Calculated properties

Crystal; System; Functional; Remark; Result
otherwise clean Si(001)-2×1; reaction I* + H* → HI(g) (recombinative desorption) at facing atoms of two dimer rows (Ge-I and Ge-H), 2.36 nm² cell; r2SCAN+rVV10; "this method missed its lab check on barriers; a state with two lone dangling bonds may have a lower, spin-polarized form; no saddle was found"; activation energy 2.14 eV
α-quartz SiO2(0001) slab terminated with 9.7 fluorine atoms per nm²; "etch step (*O)SiF3 + ClF3(g) → *OClF2 + SiF4(g) (ClF3 breaking the last Si-O back bond; once the site has reacted with 1 HF), in-plane cell area of 1.44 nm²"; rev-vdW-DF2//r2SCAN+rVV10; "r2SCAN+rVV10 missed its lab check on barriers; a higher saddle may lie on the way; a lower path may exist; the saddle covers only a later part of the step"; "E(TS) − E(adsorbed reactants) 1.65 eV; TS energy relative to isolated reactants 1.44 eV; max(E_later − E_earlier) over all pairs of states on the reaction pathway, desorption included 1.65 eV"
clean AlN(10-10) surface; "reaction Mg(C5H5)2(g) → MgC5H5* + C5H5* (dissociative adsorption; MgC5H5 goes to the Al atom and C5H5 to the N atom) at two top atoms that face each other across a trough (bare Al and bare N), surface supercell of 1.23 nm²"; ωB97M-V//r2SCAN+rVV10; "r2SCAN+rVV10 missed its lab check on barriers; a higher saddle may lie on the way; a lower path may exist; crowded by its periodic images; the saddle covers only part of the step"; "surface reaction barrier from the adsorbed reactant, E_act 4.10 eV; ETS relative to separated reactants 0.50 eV"
clean Si(111)-(2×2) with adatoms; "reaction PCl3(g) → PCl2* + Cl* (dissociative adsorption; PCl2 goes to the Si adatom and Cl to the Si rest atom) at an adatom and the nearest rest atom (bare Si and bare Si), surface supercell of 1.54 nm²"; r2SCAN+rVV10; this method missed its lab check on barriers; "surface reaction barrier from the adsorbed reactant, E_act 0.21 eV; ETS relative to separated reactants -0.34 eV; reverse barrier 2.39 eV; max(Ej − Ei) over all states i and later states j of the reaction path 0.21 eV"
Ge(100)-(2×1), with one Br on each dimer atom; etch step (*Ge)2(*GeBr)GeBr + F(g) → (*Ge)2GeBrF + *GeBr• (F• breaking the Ge-Ge dimer bond), 1.28 nm² cell; HSE06-D3(BJ)//r2SCAN+rVV10; "this method missed its lab check on barriers; a barrierless path may exist; any barrier to the etchant's arrival is left out; its electronic state is in doubt; semilocal DFT tends to lower or remove radicals' barriers; the saddle covers only a later part of the step"; "activation energy from the initial state 0.11 eV; transition state energy with respect to the separated reactants -2.30 eV"
InSb (110) surface, otherwise clean; reaction C2H5* + H* → C2H6(g) (recombinative desorption) at two top atoms that face each other across a trough (In-C2H5 and Sb-H), surface supercell of 1.80 nm²; rev-vdW-DF2//r2SCAN+rVV10; r2SCAN+rVV10 missed its lab check on barriers; "activation energy 0.74 eV; reverse activation energy from the adsorbed products 2.00 eV"
otherwise H-covered diamond(110); "reaction C2H4(g) → C2H4* (addition to dangling bonds; one C atom bonds to the bare site) at a bare C atom, a neighbouring C bears H, 1.07 nm² cell"; HSE06-D3(BJ)//r2SCAN+rVV10; r2SCAN+rVV10 missed its lab check on barriers; "surface reaction barrier from the adsorbed reactant, E_act 0.60 eV; ETS relative to separated reactants 0.37 eV; reverse barrier 0.51 eV; max(Ej − Ei) over all states i and later states j of the reaction path 0.60 eV"
non-crystalline La2Hf2O7; reaction La-O + NH3 → La-NH2 + H-O of one molecule with one La-O bond, d(La–O) = 2.41 Å, site selected for a low-lying TS and product, La attacked (6 O neighbours), O leaving (1 Hf + 2 La, at 86° and 117° to the bond); r2SCAN+rVV10; "barely checked against measurements; a learned potential made the glass; other bonds change too; probably about 0.2 eV too low, to judge by coupled cluster on molecules; the search is unsure in glasses with a metal; next to no barrier is left with zero-point energy"; energy barrier relative to the most stable pre-reaction complex at the bond 0.15 eV
clean InP(110) surface; "reaction CBr4(g) → CBr3* + Br* (dissociative adsorption; CBr3 goes to the P atom and Br to the In atom) at two top atoms that face each other across a trough (bare In and bare P), surface supercell of 1.47 nm²"; rev-vdW-DF2//r2SCAN+rVV10; "r2SCAN+rVV10 missed its lab check on barriers; its electronic state is in doubt"; "surface reaction barrier from the adsorbed reactant, E_act 0.71 eV; ETS relative to separated reactants 0.05 eV; max(Ej − Ei) over all states i and later states j of the reaction path 0.71 eV"
clean GaN(10-10) surface; "reaction C3H8(g) → CH(CH3)2* + H* (dissociative adsorption; CH(CH3)2 goes to the Ga atom and H to the N atom) at two top atoms that face each other across a trough (bare Ga and bare N), surface supercell of 1.32 nm²"; rev-vdW-DF2//r2SCAN+rVV10; r2SCAN+rVV10 missed its lab check on barriers; "surface reaction barrier from the adsorbed reactant, E_act 0.79 eV; ETS relative to separated reactants 0.39 eV; reverse barrier 1.34 eV; max(Ej − Ei) over all states i and later states j of the reaction path 0.79 eV"
β-Si3N4(0001) surface with 6.0 NH2/nm² and 6.0 NH/nm²; "reaction N-Si(NCO)3* + NH3 → N-Si(NCO)2(NH2)* + HNCO (co-reactant's ligand exchange; following N-H* + Si(NCO)4 → N-Si(NCO)3* + HNCO; the grafted Si is bonded to one NH of the surface), simulation cell of area 1.50 nm²"; RPBE//r2SCAN+rVV10; "r2SCAN+rVV10 missed its lab check on barriers; a higher saddle may lie on the way"; "E(TS) − E(adsorbed reactants) 0.61 eV; TS energy relative to isolated reactants 0.83 eV"
monoclinic HfO2(-111) bearing 2.3 terminal OH and 2.3 bridging OH per nm² (hydroxylated); reaction O-H* + GeI4 → O-GeI3* + HI (first ligand exchange), simulation cell of area 1.31 nm²; r2SCAN+rVV10; "this method missed its lab check on barriers; the saddle may be that of another motion"; "barrier height above an intermediate 0.37 eV; TS energy relative to isolated reactants -0.71 eV; reverse barrier, transition-state energy minus that of an intermediate 0.48 eV; overall barrier Eb (biggest climb from any state to a downstream state, up to and including desorption) 0.84 eV"
GaSb (110) surface, otherwise clean; "reaction H2(g) + CH3* → H* + CH4(g) (exchange with a surface group; the molecule's H atom bonds to the surface group's C atom, and the rest of the molecule stays on the surface) at a surface Ga atom, H* on an Sb next to the site, 1.58 nm² cell"; RPBE//r2SCAN+rVV10; not checked against measurements; "surface reaction barrier from the adsorbed reactant, E_act 1.56 eV; ETS relative to separated reactants 1.62 eV; reverse activation energy from the adsorbed products 1.79 eV; max(Ej − Ei) over all states i and later states j of the reaction path, including the desorbed state 1.62 eV"
Re(0001) with 3.8 Br per nm² on its terrace; etch step *ReBr3 + *Br → ReBr4(g) (the Re is an adatom, and takes Br from the terrace), 1.05 nm² cell; r2SCAN+rVV10; "not checked against measurements; a structure isn't fully relaxed; other bonds change too"; activation energy 0.33 eV
clean GaAs(111)A-2×2; "reaction Ga(C2H5)3(g) → Ga(C2H5)2* + C2H5* (dissociative adsorption; Ga(C2H5)2 goes to the As atom and C2H5 to the Ga atom) at two bonded surface atoms (bare Ga and bare As), 1.66 nm² cell"; HSE06-D3(BJ)//r2SCAN+rVV10; r2SCAN+rVV10 missed its lab check on barriers; "surface reaction barrier from the adsorbed reactant, E_act 0.10 eV; ETS relative to separated reactants -0.99 eV; reverse barrier 0.82 eV; max(Ej − Ei) over all states i and later states j of the reaction path 0.10 eV"
clean GaN(10-10) surface; "reaction Ga(CH3)3(g) → Ga(CH3)2* + CH3* (dissociative adsorption; Ga(CH3)2 goes to the N atom and CH3 to the B atom) at two bonded surface atoms (bare B and bare N), surface supercell of 1.32 nm²"; rev-vdW-DF2//r2SCAN+rVV10; r2SCAN+rVV10 missed its lab check on barriers; "surface reaction barrier from the adsorbed reactant, E_act 0.82 eV; ETS relative to separated reactants -0.34 eV; reverse barrier 0.65 eV"
(110) surface of GaP, otherwise clean; "reaction AsH2* + H* → AsH* + H2(g) (elimination from an adsorbed fragment; the group's H leaves with the other site's H) at two bonded surface atoms (Ga-AsH2 and P-H), simulation cell of area 1.25 nm²"; RPBE//r2SCAN+rVV10; "not checked against measurements; a lower path may exist"; "activation energy 1.76 eV; reverse activation energy relative to the adsorbed products 1.21 eV"
OH-covered a-Ta2O5 with 4.7 OH nm⁻²; "reaction O-Zr(C5H5)(NMe2)2* + H2O → O-Zr(C5H5)(NMe2)(OH)* + HNMe2 (co-reactant's ligand exchange; following O-H* + ZrCp(NMe2)3 → O-Zr(C5H5)(NMe2)2* + HNMe2; the grafted Zr is bonded to one O of the surface; one surface proton has also moved), surface supercell of 1.27 nm²"; ωB97M-V//r2SCAN+rVV10; "r2SCAN+rVV10 missed its lab check on barriers; a barrierless path may exist; a lower path may exist; one patch of a glass that a learned potential made; the starting surface has a lower form"; "activation energy referenced to an intermediate 0.62 eV; ETS relative to separated reactants -0.67 eV"
unpassivated θ-TaN(0001) terminated by Ta; etch step HF(g) → F (on 3 Ta) + H (on 3 Ta) (HF breaking its H-F bond), cell area 0.89 nm²; r2SCAN+rVV10; "not checked against measurements; no saddle was found; the surface is metastable, as it has a lower form"; activation energy from the initial state 0.00 eV
wurtzite-phase ZnO(10-10) carrying 3.0 terminal OH/nm², 3.0 bridging OH/nm² and 3.0 H2O/nm²; reaction O-H* + SiH3(NiPr2) → O-SiH3* + HNiPr2 (first ligand exchange), surface supercell of 1.34 nm²; HSE06-D3(BJ)//r2SCAN+rVV10; "r2SCAN+rVV10 missed its lab check on barriers; a higher saddle may lie on the way; a lower path may exist; the saddle covers only a later part of the step; the saddle may be that of another motion"; "activation energy referenced to an intermediate 0.26 eV; ETS relative to separated reactants -0.56 eV"
fluorinated (-111) surface of monoclinic ZrO2 with 18.0 F atoms per nm²; "ligand transfer F* + SiCl4 → Cl* + SiFCl3, which hands Cl to a top Zr atom (originally bonded to 5 F and 3 O; already with 1 Cl in place of as many F), cell area 1.33 nm²"; ωB97M-V//r2SCAN+rVV10; "r2SCAN+rVV10 missed its lab check on barriers; a higher saddle may lie on the way; the starting surface has a lower form; the surface is metastable, as it has a lower form"; "forward activation barrier starting from the adsorbed reactant 1.13 eV; transition state energy with respect to the separated reactants 0.63 eV; reverse activation energy from the adsorbed products 0.52 eV"
amorphous Si2N2O with 1.7 NH2, 3.4 OH and 3.4 NH per nm²; etch step (*NH)2(*O)Si(OH) + HF(g) → (*NH)2SiF(OH) + *OH (HF breaking the Si-O back bond), at the Si that starts bonded to O at 1.62, O at 1.66, N at 1.70 and N at 1.73 Å, whose 1.66 Å bond breaks, 1.18 nm² cell; RPBE//r2SCAN+rVV10; "r2SCAN+rVV10 missed its lab check on barriers; a higher saddle may lie on the way; its edge-sharing tetrahedra may be unusually reactive; one patch of a glass that a learned potential made; one site of one small amorphous model; the surface is metastable, as it has a lower form"; "E(TS) − E(adsorbed reactants) 1.85 eV; TS energy relative to isolated reactants 1.34 eV"